Computed values

LiBi4Ta3O14 (C2/c) was studied in DFT-PBEsol (remark: doubtful), where its me* equals 1.28 m₀.

SrBa2Te3 (P-3m1) (on the lattice of SrPb2Te3) was studied in mTASK, where its me* equals 0.34 m₀.

Within DFT-PBEsol, InSc4N5 (I4/m) (+1.5% biaxial strain in the (001) plane) (remark: doubtful) is found to have a me* of 0.60 m₀.

Within r2SCAN+D3(BJ), LaGeTe3 (P-31m) is found to have a me* of 0.48 m₀.

Within DFT-r2SCAN, MgLa2GeO6 (R-3) (-2% biaxial strain in the (0001) plane) is found to have a me* of 1.22 m₀.

Within vdW-DF-C09, SnGeO4 (Cmmm) is found to have a me* of 0.18 m₀.

Within HLE17, CsCl3 (R-3m) is found to have a me* of 2.62 m₀.

SrPbSn2O6 (P4_2/mcm) was studied in LMBJ, where its me* equals 0.46 m₀.

Within DFT-r2SCAN, BaBi2Al2O7 (R32) is found to have a me* of 0.86 m₀.

La2NiZnO6 (C2/m) was studied in vdW-DF-cx, where its me* equals 1.18 m₀.

Within PBEsol+D3, Sr2SnS3 (C2/c) (remark: doubtful) is found to have a me* of 0.64 m₀.

Mg2GeO4 (C2/m) was studied in DFT (LDA), where its me* equals 0.33 m₀.